WC-type TaC (P-6m2), +3.38% shear strain between [11-20] and [1-100] by HSE06 → lowest ω_opt(Γ) (< 0 if imaginary) 504.4 1/cm
B19 VPt (Pmma), ε_[010] = -1.6%, uniaxial by MACE-MPA-0 (machine-learned potential) → lowest ω_opt(Γ) (< 0 if imaginary) 76.40 1/cm
stannite copper manganese tin selenide (I-42m) by CHGNet 0.3.0 (machine-learned potential) → lowest ω_opt(Γ) (< 0 if imaginary) 22.74 1/cm
Ga4NP2As (Pmm2), on the lattice of Ga4NP2Sb by r2SCAN → lowest ω_opt(Γ) (< 0 if imaginary) 74.44 1/cm
barium calcium gold antimonide (BaCaAu2Sb2) (P-3m1) by PBEsol → lowest ω_opt(Γ) (< 0 if imaginary) 20.64 1/cm
Ga2Al2N3P (P3m1) by PET-OMat-S (machine-learned potential) → lowest ω_opt(Γ) (< 0 if imaginary) 84.62 1/cm
In3GaSe2S2 (Cm), 3 GPa by rVV10 → lowest ω_opt(Γ) (< 0 if imaginary) 44.79 1/cm
cubic BaOsO3, 4 GPa by CHGNet 0.3.0 (machine-learned potential) → lowest ω_opt(Γ) (< 0 if imaginary) 89.07 1/cm
LaIr2B2N (I4/mmm), ε_[001] = +1.6%, uniaxial by HSE06 → lowest ω_opt(Γ) (< 0 if imaginary) 102.5 1/cm
In3GaN3Sb (Pm) by PET-MAD-S 1.6 (machine-learned potential) → lowest ω_opt(Γ) (< 0 if imaginary) 61.47 1/cm
SnSi3Ge4 (R3m) by r2SCAN → lowest ω_opt(Γ) (< 0 if imaginary) 49.78 1/cm
hcp aluminum (P63/mmc), ε_[0001] = +0.8%, uniaxial by EAM (force field) → lowest ω_opt(Γ) (< 0 if imaginary) 129.3 1/cm
Ba2Zn2O2SeTe (P3m1) by PET-OMat-S (machine-learned potential) → lowest ω_opt(Γ) (< 0 if imaginary) 36.90 1/cm, average lattice thermal conductivity at 300 K 2.002 W/(m K), in-plane (⊥ c) lattice thermal conductivity at 300 K 2.457 W/(m K), lattice thermal conductivity in the c direction at 300 K 1.093 W/(m K), directionally averaged lattice thermal conductivity at 300 K without isotope scattering 2.019 W/(m K)
BaMgPdCd (R3m) by HSE06 → lowest ω_opt(Γ) (< 0 if imaginary) 57.99 1/cm
FeGe2 (I4/mcm), -1.6% uniaxial strain along [001] by PBEsol → lowest ω_opt(Γ) (< 0 if imaginary) 148.4 1/cm
Mg2Cd2BeTe5 (R3m) by r2SCAN → lowest ω_opt(Γ) (< 0 if imaginary) 21.67 1/cm, in-plane (⊥ c) lattice thermal conductivity at 300 K 3.590 W/(m K)